Computed values

Formula, Symmetry, System, Method, Average electron effective mass [m_e]
Al6Si5, R-3c, P = 5 GPa, GGA-PBEsol, 0.22